Calculated properties

crystal, space group, method, net spin moment [μB per atom]
FeCoAl2, P4/mmm, DFT-r2SCAN, 0.21
AgPtO3, Fd-3m, DFT-r2SCAN, 0.20
C6HN2OS4, Fdd2, r2SCAN+rVV10, 0.07
RaAmTa2O7, Immm, DFT-r2SCAN, 0.00
Ag2PaF8, Fmm2, DFT-r2SCAN, 0.09
CaCuO2, Cmmm, DFT-r2SCAN, 0.00
CrMn3P4, Pm, DFT-r2SCAN, 0.00
RhNpRuO6, P-31c, DFT-r2SCAN, 0.00
Fr2NaNpCl6, Fm-3m, r2SCAN+U, 0.40
CuP3O9, Cc, DFT-r2SCAN, 0.15
CsMnPO3F3, C2221, r2SCAN+U, 0.00
FeCoSn4, I422, DFT-r2SCAN, 0.00